First-principles data

Calculations on an Os atom occupying a Ti lattice site in titanium disilicide in Fddd, no. 70 (Δμi ≤ 0 and vacancy E_f ≥ 0 as the only bounds on the rich limits, no limits from other compounds) with RPBE on r2SCAN geometries (remark: not checked against measurements) yield a heat of solution of bulk osmium at the Ti-rich limit of 0.76 eV and a heat of solution of bulk osmium at the Si-rich limit of -0.79 eV.

Calculations on one N atom captured by the Co monovacancy in cobalt monosilicide in P213, no. 198 (N coordination: 3 Si + 1 Co, vacancy E_f included, N ref.: NH3 with H2 evolved, Co ref.: pure element) with PBEsol on rescaled r2SCAN geometries (remark: not checked against measurements) yield a solution energy E_sol excluding zero-point energy of 4.74 eV and a heat of solution with the ZPE correction calculated in r2SCAN of 4.34 eV.

With optB86b-vdW on r2SCAN geometries, we obtain for a Pt atom occupying an Al lattice site in Al3Ni2 in P-3m1, no. 164 (most favorable crystallographically distinct site, rich conditions limited only by the pure elements or spontaneous vacancies, no other intermetallics or compounds included) (remark: not checked against measurements) a heat of solution of bulk platinum at the Ni-rich limit of -0.53 eV and a heat of solution of bulk platinum at the Al-rich limit of 0.50 eV.

With DD-PBE0 on r2SCAN geometries, we obtain for an extra Mo atom in borophosphosilicate glass with 3 B and 2 P per 14 Si (total charge +3, EF halfway between the band edges, sample mean over cells with the metal at each cell's lowest-energy site) (remark: not checked against measurements; the glass is a bond-switching model) a formation energy with μ_Mo set to the energy of an isolated Mo atom of -0.39 eV.

Calculations on Nb interstitial in a-Ni55W45 (geometry-optimized from the largest cavities, site average) with PBEsol on r2SCAN geometries (remark: not checked against measurements; a learned potential made the glass) yield a formation energy in the Nb-rich limit (bulk Nb reference) of 0.01 eV.

With r2SCAN, we obtain for one P atom captured by the Si monovacancy in dinickel silicide in Pnma, no. 62 (P coordinated by 9 Ni, vacancy formation energy included, P referenced to P2 gas and removed Si to elemental Si) (remark: not checked against measurements) a solution energy E_sol excluding zero-point energy of -0.58 eV and a ZPE-corrected solution energy of -0.54 eV.

Calculations on Br trapped at a vacancy of Si in VSi2 in P6222 (Br next to 5 V and 9 Si, including the vacancy's formation, Br taken from HBr with release of H2, removed Si referred to the pure element) with PBEsol on rescaled r2SCAN geometries (remark: not checked against measurements) yield a solution energy E_sol excluding zero-point energy of 3.66 eV and a heat of solution with the ZPE correction calculated in r2SCAN of 3.67 eV.

With r2SCAN, we obtain for interstitial Ar in Ti2AlC in P63/mmc (most stable site, Ar next to 2 Ti and 3 Al, host Al displaced off the lattice sites, Ar taken from Ar gas) (remark: not checked against measurements) a solution energy E_sol excluding zero-point energy of 5.82 eV and a ZPE-corrected solution energy of 5.86 eV.

With PBEsol on r2SCAN geometries, we obtain for Ir at an interstitial site in niobium diboride in P6/mmm, no. 191 (remark: not checked against measurements; it pushes an atom of B off its site) an Ir defect formation energy (reference: elemental bulk Ir) of 6.69 eV.

With RPBE on r2SCAN geometries, we obtain for a vanadium atom occupying a Ta lattice site in tantalum hemicarbide in P-3m1, no. 164 (remark: not checked against measurements) a solution energy of V relative to bulk V and bulk Ta of 0.49 eV.

With HSE06 on r2SCAN geometries, we obtain for an extra Ru atom in hydrogenated amorphous silicon carbonitride (SiCN:H) with 21% H (charge +3, Fermi level at mid-gap, mean over cells' lowest sites) (remark: not checked against measurements; the glass is a bond-switching model; charge or spin leaves the guest in some cells; the guest binds to a flaw of the glass in some cells; the glass settled further in some cells) a formation energy with μ_Ru set to the energy of an isolated Ru atom of 0.23 eV.

Calculations on an extra Ir atom in amorphous CaMgSi2O6 (charge 0, mean over cells' lowest sites) with DD-PBE0 on r2SCAN geometries (remark: not checked against measurements; a learned potential made the glass) yield a formation energy with μ_Ir set to the energy of an isolated Ir atom of -2.37 eV.